{"compound": "tetragonal IrLaSi3", "space_group": "I4mm", "system": "neutral Ir-site vacancy (V_Ir), supercell size: 45 atoms", "method": "r2SCAN meta-GGA", "density of states within about 0.4 eV of the Fermi level [states/eV per atom]": 0.308}
{"compound": "monoclinic Bi3SbS2Se4", "space_group": "Cm", "method": "optB88-vdW", "calculated band gap [eV]": 0.33}
{"compound": "monoclinic ordered TaW0.5Mo0.5P2", "space_group": "Cm", "system": "As substitutional on P (As_P) (next to 2 Mo and 4 Ta), 8.33% As substitution", "method": "DFT (PBE)", "density of states within about 0.4 eV of the Fermi level [states/eV per atom]": 0.411}
{"compound": "diamond cubic silicon", "system": "(001)-oriented surface, 5.4 Å thick hydrogen-passivated film", "method": "AM05", "calculated band gap [eV]": 1.94, "observed": "bulk Si (diamond structure, Fd-3m): band gap 1.1 eV (0 K)"}
{"compound": "MgCu5S6", "space_group": "Cm", "system": "Al substituting for Cu (site 1 of 5), 6.67% Al", "method": "r2SCAN meta-GGA", "density of states within about 0.4 eV of the Fermi level [states/eV per atom]": 0.700}
{"compound": "tetragonal boron thiophosphate", "space_group": "I-4", "system": "Hg substitutional on B (Hg_B), 1 of 5 replaced", "method": "r2SCAN meta-GGA", "lattice constant a [Å]": 5.378, "lattice constant c [Å]": 8.390, "mean distance from the doped site to its 4 nearest neighbours [Å]": 2.475, "change in volume per atom [%]": 6.085}
{"compound": "tetragonal Pd2SrGe2", "space_group": "I4/mmm", "system": "As substitutional on Ge (As_Ge), 25% As substitution", "method": "DFT (PBEsol)", "density of states within about 0.4 eV of the Fermi level [states/eV per atom]": 0.532}
{"compound": "orthorhombic TiScN2", "space_group": "Pmmn", "method": "AM05", "remark": "doubtful: it includes the strain energy of another functional's geometry", "energy of formation [eV per atom]": -1.90}